DFT results

Calculations on FeCoMn in Pnma (+1% uniaxial strain along [010]) with HSE06 hybrid DFT yield a calculated band gap of 0.00 eV.